- monoclinic ordered Ga0.125Al0.875N (Cm, No. 8), Ba on the Al site (BaAl), ordered compound, not a random alloy, Wyckoff site 2a, 4 × N at d_avg = 1.90 Å: HSE06 shortest Ba–N bond length, q = -1 2.39 angstrom, displacement of Ba from the lattice site in charge state -1 0.13 angstrom